1. Br$_{2}$ClCs$_{4}$H [#10], Te incorporated on the Cl sublattice (TeCl), on 1 of 4 sublattice sites: DFT-r2SCAN substitution energy 3.57 eV
2. ordered CdTe$_{0.75}$Se$_{0.25}$ [#8]: DFT-PBEsol formation energy -0.41 eV per atom
3. Pd$_{3}$Se$_{2}$ [#155]: DFT-HSE06 calculated band gap 0.00 eV
4. LuPdSi [#43]: DFT-PBEsol (remark: doubtful: it relaxed to a cell whose proportions differ from the given one's by over 8%) volume 18.8 Å³ per atom